When one impact of a neutral 25 eV Ar atom on clean m-HfO<sub>2</sub>(-111) (incident 30° off normal, on a line 1.97 Å from O 1.0 Å below the top and 0.48 Å from Hf 1.5 Å below the top, slab at 0 K, at peak force on the projectile) is calculated with r2SCAN molecular dynamics (remark: one trajectory, not a mean), the force on the projectile is 62.8 eV/Å, the distance from the projectile to the nearest Hf atom is 1.62 Å, the depth of the projectile (below the host's highest atom, negative above it) is -0.08 Å and the kinetic energy of the projectile is 4.97 eV.